{"compound": "HfTaMo2", "space_group": "Fm-3m", "method": "PBEsol", "volume [Å³/atom]": 16.9}
{"compound": "Ca₂GeSiN₄", "space_group": "I-4", "method": "r2SCAN", "remark": "without LO-TO splitting", "highest zone-center phonon [cm-1]": 855}
{"compound": "HfNiSi₂", "space_group": "P4/nmm", "method": "PET-OMat-S (machine-learned potential)", "elastic constant C44 [GPa]": 111.3, "Poisson's ratio (Hill average)": 0.245, "longitudinal speed of sound in a polycrystal [km/s]": 5.604, "transverse speed of sound in a polycrystal [km/s]": 3.258, "elastic Debye temperature [K]": 437.1}
{"compound": "TaMoPd₂", "space_group": "Cmmm", "method": "r2SCAN", "density [g/cm³]": 13.11, "mean distance to the nearest neighbour [Å]": 2.749, "lattice constant a [Å]": 5.499, "lattice constant b [Å]": 8.162, "lattice constant c [Å]": 2.763, "mean distance from the Pd site to its 12 nearest neighbours [Å]": 2.800}
{"compound": "Mg₂CaBN₃", "space_group": "P6₃/mmc", "method": "SOGGA", "density of states within about 0.4 eV of the Fermi level [states/eV per atom]": 0.210}
{"compound": "InScO₃", "space_group": "R32", "system": "on the lattice of InGaO3", "method": "HSE06", "computed smallest direct gap [eV]": 5.239}
{"compound": "half-Heusler VCoGe", "method": "HSE06", "volume [Å³/atom]": 13.4}
{"compound": "MnGe2I6", "space_group": "C2/m", "method": "r2SCAN+rVV10", "largest spin moment on one atom [μB]": 4.630}